DFT results

Formula & Theory & RA product [fΩ m²] \\
\hline
(510) Σ13 coincidence-site-lattice boundary of molybdenum with an interstitial carbon atom in hole 1 & r²SCAN (CP2K, on a learned potential's structure, mesh ang: 28, transmission mesh ang: 130) & 0.788 \\
a Σ5 twist (100) grain boundary in Cu with O in hole 1 & r²SCAN (CP2K, on a learned potential's structure, mesh ang: 28, transmission mesh ang: 130) & 0.484 \\
a Σ13(320) grain boundary in Mo with O in hole 1 & LDA (SIESTA, on a learned potential's structure, single-ζ) & 0.762 \\
Σ5(310) Mo grain boundary with S at interstitial sites 1 and 2 & LDA (CP2K, on a learned potential's structure, f shell: True, grid ry: 600, mesh ang: 28, transmission mesh ang: 130) & 1.766 \\
(11-23) boundary between two Ru grains & r²SCAN (CP2K, on a learned potential's structure, mesh ang: 28, transmission mesh ang: 130) & 0.624 \\
S-decorated Σ11(113) boundary in Cu (interstitial position 2) & r²SCAN (CP2K, on a learned potential's structure, mesh ang: 28, transmission mesh ang: 130) & 1.107 \\
Rh Σ9(221) grain boundary with B, O and S at interstitial sites 1, 2 and 3 respectively & LDA (CP2K, on a learned potential's structure, mesh ang: 28, transmission mesh ang: 130) & 0.888 \\
N-decorated Σ11(113) boundary in Co (interstitial position 1) & r²SCAN (our DFT code, cutoff ev: 550, lead ang: 28, mesh ang: 32, transmission mesh ang: 130) & 0.974 \\
Σ5(310) tilt GB of Cu & r²SCAN (our DFT code, on a learned potential's structure, transmission mesh ang: 130) & 0.151 \\
a (31-40) grain boundary in Ru, second form, with C for its roomy atom & r²SCAN (our DFT code, on a learned potential's structure, mesh ang: 28, transmission mesh ang: 130) & 1.010 \\
Σ17(530) grain boundary in Mo with S at interstitial site 1 and C at interstitial site 3 & r²SCAN (our DFT code, on a learned potential's structure) & 1.358 \\
a Σ9(114) grain boundary in Cu with S in hole 1 and C for its roomy atom & r²SCAN (CP2K, on a learned potential's structure, mesh ang: 28, transmission mesh ang: 130) & 0.796 \\
a Σ3 twist (110) grain boundary in W with O for its tight atom & r²SCAN (our DFT code, on a learned potential's structure) & 1.776 \\
Σ13(510) Mo grain boundary with S and O at interstitial sites 1 and 2, respectively, in a 2-fold supercell & r²SCAN (CP2K, on a learned potential's structure, mesh ang: 28, transmission mesh ang: 130) & 0.852 \\
(10-14) grain boundary in Ru, second form, with O in hole 1 and O in hole 3 & LDA (CP2K, on a learned potential's structure) & 0.874 \\
Mo Σ11(332) with C_i at GB site 3, C_Mo at the loose site and O_Mo at the tight site & LDA (SIESTA, on a learned potential's structure, single-ζ) & 1.506 \\
a Σ17(410) grain boundary in Cu with C in hole 1 and O in hole 3 and C for its roomy atom & r²SCAN (our DFT code, on a learned potential's structure) & 1.250 \\
Σ3 (111) twin boundary in rhodium with phosphorus replacing the host atoms at one spacious site and one crowded site per 2 boundary unit cells & r²SCAN (CP2K, on a learned potential's structure, mesh ang: 28, transmission mesh ang: 130) & 1.228 \\
Σ5(310) tilt GB of Mo & LDA (CP2K, unrelaxed, basis: double-ζ polarised, grid ry: 600, mesh ang: 28, reach ang: 12, transmission mesh ang: 130) & 0.653 \\
(20-21) boundary between ruthenium grains with S inserted in cavity 1 and O in cavity 3 & LDA (CP2K, on a learned potential's structure) & 0.886 \\
Σ3(111) GB in Rh with Cl and F co-segregated to the large- and small-volume substitutional sites, respectively, in a 3-fold supercell & LDA (CP2K, on a learned potential's structure) & 0.938 \\
Σ3(112) grain boundary in Ir with Cl at interstitial site 1 & LDA (SIESTA, on a learned potential's structure, single-ζ) & 0.877 \\
Cu Σ27(115) with C_i at GB site 1 (2× cell) & r²SCAN (CP2K, on a learned potential's structure, mesh ang: 28, transmission mesh ang: 130) & 0.393 \\
Σ9(114) grain boundary in Mo with O in hole 1 and C in hole 3 and S for its tight atom & r²SCAN (CP2K, on a learned potential's structure, mesh ang: 28, transmission mesh ang: 130) & 1.594 \\
Σ19(331) boundary in iridium with nitrogen occupying interstitial position 1 & LDA (CP2K, on a learned potential's structure) & 0.755 \\
second configuration of the Ir Σ7(123) GB with P segregated to interstitial site 3 & LDA (CP2K, on a learned potential's structure) & 0.731 \\
Σ5 (210) CSL boundary in Rh with Cl-for-Rh substitution at the large-volume site & LDA (SIESTA, on a learned potential's structure, single-ζ) & 0.634 \\
Ir Σ3(111) GB + C_i (site 1, 2× cell) & r²SCAN (CP2K, on a learned potential's structure, mesh ang: 28, transmission mesh ang: 130) & 0.52 \\
Σ27(115) grain boundary in Rh with substitutional Si at the tight site & r²SCAN (CP2K, on a learned potential's structure, mesh ang: 28, transmission mesh ang: 130) & 0.606 \\
F-decorated Σ11(332) boundary in W (interstitial position 1) & r²SCAN (CP2K, on a learned potential's structure, mesh ang: 28, transmission mesh ang: 130) & 1.565 \\
Σ11(113) iridium grain boundary interstitially co-doped with silicon at site 1 and boron at sites 2 and 3 in a 2-fold cell & r²SCAN (CP2K, on a learned potential's structure, f shell: True) & 1.045 \\
Σ5(210) CSL boundary in Ir decorated with Si at interstice no. 1 & LDA (CP2K, on a learned potential's structure, grid ry: 600, mesh ang: 28, transmission mesh ang: 130) & 0.653 \\